Formula & Space group & Case & Theory & Remark & Isotropic component of the boron-11 hyperfine interaction [MHz] & ¹¹B anisotropic hyperfine constant b (A∥ = a + 2b) [MHz] \\
\hline
BN & F-43m & C on B's site next to Si on B's site, charge +1, spin 1/2, about Cs symmetry, nucleus: B with 4 N at 1.55 to 1.60 Å, 2.57 Å from the atom with the most spin, mean of 2 alike & hybrid DFT (HSE06) & this charge is never the stable one; in a test radical the isotropic part was over 25% off the all-electron value & 4.79 & 1.22 \\